Crystal  Space group  System  Method  Remark  Result
indium(III) phosphide (InP)  -  (O$_{P}$–H$_{i}$) defect complex, charge state +2  r²SCAN  such values missed their lab check, which had only other elements; one k-point can split like atoms by about 0.3 eV  In 3d XPS binding energy shift from the pristine host (initial-state approximation, one atom 4.2 Å away from the defect center) 1.12 eV; phosphorus 2p initial-state chemical shift in binding energy, referenced to the perfect lattice and averaged over the 2 atoms in the lower-valued of 2 distinct sets lying 4.2 Å from the centre of the defect 0.48 eV; initial-state ΔE$_{B}$(P 2p) w.r.t. perfect crystal (avg. of 2 atoms at r = 4.2 Å from defect center, higher-valued of 2 site types at this r) 0.54 eV; P 2p XPS binding energy shift from the pristine host (initial-state approximation, one atom 5.1 Å away from the defect center) 0.62 eV; P 2p core-electron binding energy shift ΔCEBE referenced to defect-free bulk (initial-state model, mean of 2 atoms at a distance of 5.2 Å from the defect centre) 0.62 eV
bixbyite indium sesquioxide  -  As$_{O}$ defect, charge state +1  r²SCAN  such values missed their lab check, which had only other elements  In 3d XPS binding energy shift from the pristine host (initial-state approximation, one atom 2.4 Å away from the defect center) 0.71 eV; initial-state In 3d core-level binding-energy shift relative to the perfect crystal (single atom 2.6 Å from the defect center, lower value of the 2 inequivalent sites at that distance) 0.38 eV; initial-state In 3d core-level binding energy shift relative to the pristine crystal for an atom 2.6 Å from the defect center (higher value of 2 inequivalent site types at that distance) 0.47 eV; In 3d XPS binding energy shift from the pristine host (initial-state approximation, one atom 3.2 Å away from the defect center) 0.81 eV; In 3d XPS binding energy shift from the pristine host (initial-state approximation, one atom 3.3 Å away from the defect center) 0.40 eV; In 3d XPS binding energy shift from the pristine host (initial-state approximation, one atom 3.4 Å away from the defect center) 0.32 eV
InGaZnO4  P2/m  interstitial Zn, Ga and Zn ordered in rows, charge +2, on the In site with 6 O at 2.17 to 2.23 Å  r²SCAN  such values missed their lab check, which had only other elements; metastable, as the same atoms form a lower defect  In 3d XPS binding energy shift from the pristine host (initial-state approximation, one atom 1.2 Å away from the defect center) 1.48 eV; Zn 2p XPS binding energy shift from the pristine host (initial-state approximation, one atom 1.3 Å away from the defect center) 2.11 eV; Zn 2p core-electron binding energy shift ΔCEBE referenced to defect-free bulk (initial-state model, mean of 2 atoms at a distance of 3.6 Å from the defect centre) 0.98 eV; Ga 2p XPS binding energy shift from the pristine host (initial-state approximation, one atom 3.7 Å away from the defect center) 0.79 eV; Zn 2p core-electron binding energy shift ΔCEBE referenced to defect-free bulk (initial-state model, mean of 2 atoms at a distance of 3.9 Å from the defect centre) 0.81 eV; Ga 2p XPS binding energy shift from the pristine host (initial-state approximation, one atom 3.9 Å away from the defect center) 0.74 eV